formula & system & functional & remark & result \\
\hline
Ru(0001) precovered with one monolayer of H in threefold fcc hollows & reaction Ru(EtCp)2 → Ru(EtCp)* + EtCp* (Ru(EtCp)2 = bis(ethylcyclopentadienyl)ruthenium), 1.01 nm² supercell & rev-vdW-DF2//r2SCAN+rVV10 & not checked against measurements & reaction energy (from the separated reactants to the adsorbed products) 0.06 eV \\
NH$_{3}$* dissociation to NH$_{2}$* + H* on C$_{6}$H$_{6}$/Mo(110) with 1.1 C$_{6}$H$_{6}$ species/nm² & surface cell area 1.75 nm² & RPBE//rev-vdW-DF2 & not checked against measurements & reaction energy (each species adsorbed separately) -0.69 eV \\
CH$_{3}$CH$_{2}$CH$_{2}$* dissociation into CH$_{3}$CH$_{2}$CH* and H* on the Si-terminated C49-TiSi$_{2}$(021) surface (a < c < b) & - & rev-vdW-DF2 & not checked against measurements & reaction energy (each species adsorbed separately) 0.45 eV \\
β-Si3N4(0001) with 6.0 NH2 and 6.0 NH per nm² & etch step (*N)2(*NH)SiCl + H2O(g) → (*N)2SiCl(OH)···*NH2 (H2O adding across the Si-N back bond (to *NH)), 1.50 nm² cell & HSE06-D3(BJ)//r2SCAN+rVV10 & not checked against measurements; other bonds change too; the product isn't quite the equation's & reaction energy (from the separated reactants to the product) -1.03 eV \\
reaction Cu(Me-amd)* + O* → Cu* + CH3NC(CH3)(O)NCH3* on Cu(111) & Me-amd: N,N'-dimethylacetamidinate & optB88-vdW//rev-vdW-DF2 & this method puts whole depositions too far uphill & reaction energy (each species adsorbed separately) 1.29 eV \\
reaction Rh(EtCp)(chd)* + O* → Rh(cyclo[CH2CHCHCHCHCH])(EtCp)* + OH* on Rh(111) & chd: 1,3-cyclohexadiene & r2SCAN+rVV10//rev-vdW-DF2 & this method puts whole depositions too far uphill; the slab's lower magnetic state isn't used & reaction energy (each species adsorbed separately) -2.30 eV \\
unpassivated Ir(111) surface & reaction OH* → O* + H* (ligand's decomposition on a metal; following H2O → OH* + H), 1.02 nm² surface cell & RPBE//r2SCAN+rVV10 & not checked against measurements & reaction energy -0.16 eV \\
clean TiN(100) & reaction [C4H9S]* + ZrCl4 → Cl* + [C4H9S]ZrCl3 at a full inhibitor layer of butanethiol (bound by BuSH → C4H9S* + ½ H2; 5.6 per nm²), 1.78 nm² supercell & rev-vdW-DF2//r2SCAN+rVV10 & not checked against measurements; in the adsorbed product the ligand only bridges to the surface; other bonds change too; the reference layer relaxed to a lower form & reaction energy (from the separated reactants to the adsorbed products) 0.97 eV \\
reaction Ni(iPr-amd)* → Ni(CH3CH(CH2)NC(CH3)NCH(CH3)CH3)* + H* on Al/Ni-terminated NiAl(110) & iPr-amd: N,N'-diisopropylacetamidinate & r2SCAN+rVV10//rev-vdW-DF2 & this method puts whole depositions too far uphill & reaction energy (each species adsorbed separately) 0.25 eV \\
a-HfO$_{2}$ (6.7 OH/nm²) & reaction O-H* + Hf(NMe2)4 → O-Hf(NMe2)3* + HNMe2 (Hf(NMe2)4 = tetrakis(dimethylamido)hafnium) at a full inhibitor layer of ethanethiol (bound by EtSH + OH* → C2H5S* + H2O; 3.3 per nm²), 1.19 nm² supercell & rev-vdW-DF2//r2SCAN+rVV10 & not checked against measurements; one patch of a glass that a learned potential made & reaction energy (from the separated reactants to the adsorbed products) -0.53 eV; reaction energy (from the separated reactants to the separated products) -0.81 eV \\
α-cristobalite SiO2(101) with 4.9 single silanols per nm² & etch step (*O)2TiF2 + H2O(g) → (*O)TiF2(OH) + *OH (H2O breaking the Ti-O back bond; once the site has reacted with 1 HF; Ti in place of the reacting Si atom; the site also has a dative bond to *OH), 1.63 nm² cell & rev-vdW-DF2//r2SCAN+rVV10 & not checked against measurements; other bonds change too & reaction energy (from the separated reactants to the product, at the best site found) -0.02 eV \\
MoO(NH)(OH)* → MoO(OH)N* + H* on the Mo/N-terminated β-Mo$_{2}$N(001) surface & - & rev-vdW-DF2 & this method puts whole depositions too far uphill & reaction energy (each species adsorbed separately) -0.17 eV \\